Computed values

At the binary-encounter-Bethe (BEB) theory on G0W0 levels//ωB97X-D3(BJ) level, gaseous Ti(SiCl3)Cl3 (name: trichloro(trichlorosilyl)titanium) (remark: not checked against measurements) shows a k_iz (Maxwellian, T_e = 2 eV) of 4.3e-16 m³/s, a k_iz (Maxwellian, T_e = 3 eV) of 4.4e-15 m³/s, a k_iz (Maxwellian, T_e = 5 eV) of 3.3e-14 m³/s and a k_iz (Maxwellian, T_e = 10 eV) of 1.8e-13 m³/s. According to DFT-HSE06, a H interstitial defect neighboring a Ga dopant on a Ti site (H_i–Ga_Ti) in rutile TiO2 (charge -1, spin 1/2, about C1 symmetry, nucleus: Ti with 6 O at 1.95 to 2.04 Å, with the most spin) (remark: hardly checked against measurements for such a metal; much of the isotropic part may be the PAW potential's error; the orbital term is left out, and may be large) has a ⁴⁷Ti isotropic hyperfine coupling constant of 29.8 MHz. According to DFT-HSE06, H interstitial near the Si(001) interface with HfSiO4 (3.7 Å into the Si from interface 1, the upper (001) face of Si against HfSiO4, bonded to 2 Si at charge +1, bonded to 1 Si at charge -1) (remark: one site in one model; shallow levels aren't counted; its depth differs with its charge) has an equilibrium trap charge state with E_F at E_v of Si of 1 e and a thermodynamically stable charge state for E_F at the Si CBM of -1 e. According to DFT-PBEsol, an adsorbed indium cluster of 5 atoms on clean RuO2(110) (lowest form found, unreacted with the surface) (remark: the same calculation in r2SCAN+rVV10 missed its lab check; the slab's magnetism may be an artefact) has an energy gain per atom on clustering of isolated adatoms (positive if clustering is favorable) of -0.03 eV, a single-atom removal energy, referenced to an isolated adatom on the surface of -0.07 eV, a binding energy per atom relative to free atoms (positive = bound) of 3.06 eV and an energy required to break up into separate 3- and 2-atom clusters on the surface of -0.11 eV. According to r2SCAN+rVV10, Ce-alloyed polar Pca2₁ ZrO2 with Ce on 12.5% of cation sites ((111) film at +2% biaxial strain, one quasi-random Zr28Ce4O64 cell, uniform polarization reversal with the polar and spacer layers swapping roles) has a mean anion displacement relative to the cations of 0.481 angstrom and an effective anion charge averaged over the switching path of -1.94 e. At the DFT-r2SCAN level, an In atom (bonded to 6 O; 2.42 Å from the defect) at interstitial H (charge +1; as a hydroxyl; nearest metals In at 2.4 Å, In at 2.6 Å, Ga at 2.8 Å, In at 2.8 Å and In at 3.0 Å) in amorphous In-Ga oxide (In:Ga = 3:1) (remark: such values missed their lab check, which had only other elements; a learned potential made the glass; includes a lasting rearrangement of the glass) shows a ¹¹⁵In nuclear quadrupole coupling constant (C_Q) of -167 MHz and an EFG asymmetry parameter η of 0.15. At the r2SCAN on r2SCAN+rVV10 geometries level, a Cl atom (bonded to 2 Zr of the surface) of the adsorbed product of the step TiCl3* → TiCl2* + Cl* (earlier: TiCl4 dissociates at its bond to Cl) on ZrO2(-111) (monoclinic, clean surface) (coverage 0.75 per nm²) (remark: the product may have lower forms) shows an initial-state Bader charge of Cl (no core hole) of -0.70 e, a net Bader charge of the core-ionized chlorine atom, core-hole charge included of 0.03 e and a Bader electrons gained by the adsorbate upon core-hole creation (overestimates the charge transfer) of 0.20. At the r2SCAN+rVV10 level, the band of the torsion of OH bonded to Si (one mode per cell) at the reacting site after the step O-H* + SiMe3(OMe) → O-SiMe2(OMe)* + CH4 on α-cristobalite SiO2(101) with 4.9 single silanols per nm² (1.6 nm² cell) (remark: such values missed their lab check in r2SCAN+rVV10; the product may have lower forms; less sure, as it couples to atoms that were held) shows a band position (harmonic approximation) of 629 cm⁻¹ and an ω_harm (D in place of H) of 456 cm⁻¹. According to r2SCAN+rVV10, the reaction HCl(g) → Cl(surface) + 1/2 H2(g) on initially clean GaN(10-10) after adsorption of 6.1 Cl atoms per nm² (0.99 nm² cell) (remark: not checked against measurements; a rebuilt layer, which a real surface needn't reach) has a ΔE_r averaged over coverage from 0 to this value of -0.67 eV. According to harmonic transition-state theory on optB88-vdW//rev-vdW-DF2, the reaction RhF6* → RhF5* + F* on Rh(111) precovered with 5.0 C2H5 per nm² (1.01 nm² cell) (remark: the same calculation in rev-vdW-DF2 missed its lab check on clean surfaces' barriers; any barrier to entering the layer is left out; may be too fast, as any rise to the separated fragments isn't counted) has a log10 of the reactive uptake coefficient at 300 °C, excluding site blocking by the layer of 0.0. According to DFT-r2SCAN, BP (F-43m) with O replacing 1.56% of the P atoms (6.7×10²⁰ cm⁻³) (periodic array of neutral dopants, at the undoped r2SCAN lattice, site symmetry 3m, no spin-orbit coupling) (remark: not checked against measurements) has an energy of the lowest majority-spin VBM-derived level relative to the undoped VBM of -0.107 eV, a spectral weight of the lowest component of the split valence band maximum in the majority-spin channel of 23 %, a doping-induced energy shift of the second-lowest VBM sublevel, majority spin of -0.057 eV, a host VBM character of the second-lowest VBM-derived majority-spin level of 64 %, a change in energy on doping of the third-lowest level split from the valence band edge, majority spin of 0.328 eV and a majority-spin spectral weight of the third-lowest split valence-band-edge level of 9 %. At the LAK on r2SCAN geometries level, an O atom (bonded to 1 In, 1 Ga and 1 Zn at 1.83 to 2.14 Å) in amorphous phase of In-Ga-Zn-O with 2:1:3 cation stoichiometry (defect-free, quenched sample 4) (remark: such values missed their lab check; a learned potential made the glass; the sign means little, as η is near 1) shows a ¹⁷O quadrupolar coupling constant C_Q of -3.69 MHz.